According to r2SCAN, C substituting for N (site 4 of 6) in AlB2N3 (Pm) (1 in 36) has a substitution energy of 3.65 eV.